DFT results

Li$_2$Sn$_2$BrCl$_5$ (space group No. 1) | LDA (remark: doubtful) | m$_e$*: 1.01 m₀
PbMgSeTe (space group No. 160) | PBEsol | m$_e$*: 0.22 m₀
CsTlSnF$_6$ (space group No. 149) | vdW-DF3-opt2 | m$_e$*: 2.03 m₀
BaRaSe$_2$ (space group No. 59), (2+2) SL | r2SCAN (remark: doubtful) | m$_e$*: 0.43 m₀
Na$_3$PSe$_3$S (space group No. 160) | PBEsol | m$_e$*: 0.55 m₀
monoclinic Li₂ZnSnSTe₃ (space group No. 8) | HISS | m$_e$*: 0.26 m₀
CsRbHfCl$_2$I$_4$ (space group No. 8) | r2SCAN+D3(BJ) (remark: doubtful) | m$_e$*: 1.37 m₀
Fr$_2$PbCl$_4$ (space group No. 139) | r2SCAN+SOC | m$_e$*: 0.32 m₀
HgInAlTe$_4$ (space group No. 82) | HLE17 | m$_e$*: 0.15 m₀
Sr$_2$SCl$_2$ (space group No. 166) | r2SCAN+D3(BJ) | m$_e$*: 0.71 m₀
GaSb4As5 (space group Cm) | r2SCAN (remark: doubtful) | m$_e$*: 0.38 m₀
Rb$_2$AsPS$_4$ (space group No. 1) | PBEsol (remark: doubtful) | m$_e$*: 1.58 m₀
MgAg2SiS4 (space group I-4) | EV93 | m$_e$*: 0.29 m₀
LiCaP (space group No. 194) | TPSS | m$_e$*: 0.52 m₀
KAg$_2$PO$_4$ (space group No. 121) | HSE06 | m$_e$*: 0.43 m₀
Li2CdGeSe2Te2 (space group C2) | LDA | m$_e$*: 0.14 m₀
BaSrTlTaO$_6$ (space group No. 216) | BEEF-vdW | m$_e$*: 0.35 m₀
KMg$_2$GaO$_4$ (space group No. 121) | HSE06 | m$_e$*: 0.36 m₀
Li4Sr3SnPbN6 (space group Cm) | MS0 (remark: doubtful: the cell isn't fully relaxed) | m$_e$*: 0.28 m₀
BaPdH$_2$ (space group No. 166) | rSCAN | m$_e$*: 0.32 m₀
InGa$_3$Sb$_4$Se$_4$ (space group No. 8) | r2SCAN+D3(BJ) | m$_e$*: 0.25 m₀
ZnCd$_3$SeTe$_3$ (space group No. 25) | r2SCAN | m$_e$*: 0.09 m₀
Au$_2$ZnSiS$_4$ (space group No. 121) | r2SCAN | m$_e$*: 0.15 m₀
HgSnSe (space group No. 156) | HISS (remark: doubtful: the gap is so narrow that the bands may be inverted) | m$_e$*: 0.21 m₀